{"formula": "Rb4(O2)3 (rubidium sesquioxide)", "sg": "No. 43", "xc": "r²SCAN", "normalized volume derivative of the magnetic moment, (V/M)(dM/dV)": 0.06, "incompressibility K [GPa]": 26.3}
{"formula": "intermetallic BaPd2Bi2", "sg": "No. 11", "xc": "r2SCAN+rVV10", "total DOS at the Fermi energy calculated with SOC [per eV per atom]": 0.50}
{"formula": "potassium protactinium chloride KPaCl6", "sg": "No. 12", "xc": "HSE", "calculated electronic band gap [eV]": 4.10}
{"formula": "sodium lithium thallium bromide NaLi2TlBr6", "sg": "No. 146", "xc": "r2SCAN+rVV10", "n-type DOS effective mass [m0]": 0.80, "conduction band effective density of states Nc at 300 K [cm^-3]": 1.8e+19, "energy of the next conduction band above the lowest one [eV]": 4.16, "hole effective mass mh* [m0]": 3.3, "valence-band density-of-states effective mass [m0]": 9.0, "valence-band effective DOS at 300 K [cm^-3]": 6.7e+20}
{"formula": "barium nickel silicide BaNi5Si2", "sg": "No. 71", "xc": "r²SCAN", "volume-normalized absorption cross section of a small nanosphere in water (400–700 nm) [μm²/μm³]": 21, "volume-normalized absorption cross section of a small nanosphere in water (700–1350 nm) [μm²/μm³]": 5.2}
{"formula": "thortveitite-type indium disilicate", "xc": "r²SCAN", "electron mass parallel to the b-axis [m0]": 0.37, "mn* at 16° to the bc-plane normal [m0]": 0.37, "electron effective mass in a direction tilted 16 degrees from the c axis [m0]": 0.43}
{"formula": "magnesium copper silicide Mg3CuSi2", "sg": "No. 62", "xc": "r²SCAN", "Cu 3d partial density of states at the Fermi level per eV per Cu atom": 0.12, "Si 3p partial density of states at the Fermi level per eV per Si atom": 0.70}
{"formula": "CdB12H12", "sg": "Cc", "xc": "r2SCAN+rVV10", "n-type DOS effective mass [m0]": 5.1, "conduction band effective density of states Nc at 300 K [cm^-3]": 2.9e+20, "energy of the next conduction band above the lowest one [eV]": 0.00, "hole effective mass mh* [m0]": 1.9, "valence-band density-of-states effective mass [m0]": 2.4, "valence-band effective DOS at 300 K [cm^-3]": 9.1e+19}
{"formula": "TlCdBr2Cl", "sg": "P4/mmm", "xc": "r2SCAN+rVV10", "shortest Cd–Cl bond length [Å]": 2.55, "shortest Cd–Br bond length [Å]": 2.72, "shortest Tl–Br bond length [Å]": 3.73}
{"formula": "calcium ruthenium nitride CaRuN3", "sg": "No. 10", "xc": "r²SCAN", "absorptive part of the interband relative permittivity at 3 eV": 7.7, "absorptive part of the interband relative permittivity at 5 eV": 4.5}
{"formula": "intermetallic NiPtCuSn", "sg": "No. 216", "xc": "r²SCAN", "number of electrons in occupied 5s states per Sn atom": 1.4, "barycentre of the filled part of the Sn 5s band referenced to the Fermi energy [eV]": -8.91, "number of electrons in occupied 5p states per Sn atom": 3.0, "barycentre of the filled part of the Sn 5p band referenced to the Fermi energy [eV]": -4.64}
{"formula": "intermetallic Mg2AgBi", "sg": "No. 123", "xc": "r²SCAN", "number of electrons in occupied 4d states per Ag atom": 9.9, "barycentre of the filled part of the Ag 4d band referenced to the Fermi energy [eV]": -5.47, "number of electrons in occupied 6s states per Bi atom": 2.0, "barycentre of the filled part of the Bi 6s band referenced to the Fermi energy [eV]": -11.24, "number of electrons in occupied 6p states per Bi atom": 4.0, "barycentre of the filled part of the Bi 6p band referenced to the Fermi energy [eV]": -3.18}
{"formula": "ordered Cs0.2K0.8Cl", "sg": "No. 71", "xc": "r2SCAN+rVV10", "energy above hull (E_hull) [meV per atom]": 27, "atomisation energy per atom [eV per atom]": 3.37, "mass per unit volume [g/cm³]": 2.37}
{"formula": "lanthanum rhodium nitride La2RhN3", "sg": "No. 71", "xc": "HSE", "calculated electronic band gap [eV]": 0.00}
{"formula": "TlCoSbCl6", "sg": "P312", "xc": "r2SCAN+U+rVV10", "number of electrons in occupied 6s states per Tl atom": 2.0, "occupied Tl 6s band center relative to the valence band maximum [eV]": -3.30, "number of electrons in occupied 6p states per Tl atom": 0.7, "number of electrons in occupied 3d states per Co atom": 7.2, "occupied Co 3d band center relative to the valence band maximum [eV]": -3.69, "number of electrons in occupied 5s states per Sb atom": 2.0}
{"formula": "intermetallic CaCu3In2", "sg": "No. 63", "xc": "r²SCAN", "heat of formation [eV per atom]": -0.14}